HSE06 run on Sn7S2Se2Te3 (C2/m) finished: computed VBM–CBM gap = 0.00 eV